Computed values

[rev-vdW-DF2] H2O adsorbed on Mo(110) precovered with 1.1 PhMe per nm², in-plane cell area 1.75 nm²: minimum bond length from adsorbed-species oxygen to surface molybdenum = 2.33 Å, d_O–H of the adsorbed species = 0.98 Å